{"compound": "amorphous InGaZnO4 (cooled at 3 K/ps)", "system": "O atom (bonded to 2 In and 1 Ga at 1.85 to 2.14 Å), defect-free, quenched sample 5", "method": "r2SCAN", "remark": "such values missed their lab check; a learned potential made the glass; the sign means little, as η is near 1", "¹⁷O C_Q [MHz]": 5.31, "ηQ": 0.93}